First-principles data

## dangling bond on a Ge atom bonded to three Ge, with added OH, near the interface of HfO$_2$ on Ge(001), 0.6 Å inside the Ge from interface 2, where its bottom (001) surface meets HfO$_2$
HSE results
remark: one site in one model; one charge is only metastable; a lower structure may be missing; the passivant also bonds to other atoms; a nearby site is lower; a lower state of another sort isn't counted; its depth differs with its charge; this method missed its lab check
0/-1 trap level above the germanium valence band edge: 1.63 eV

## a regular Ge-Ge bond near the interface of nitrided GeO2 on Ge(001), 1.1 Å into the Ge from interface 2, at a site bonded to 3 Ge + 1 N
HSE results
remark: one site in one model; a metastable level; its rebonding leaves an atom further out short of a bond; this method missed its lab check
+2/+1 trap level above the germanium valence band edge: 0.11 eV
E$_C$ − E$_t$ (+2/+1, Ge): 0.56 eV
trap energy E$_T$ − E$_V$ for the +2/+1 transition, with respect to the a-GeO$_2$ valence band: 3.45 eV
conduction band minimum of amorphous GeO$_2$ minus the (+2/+1) charge transition level: 1.73 eV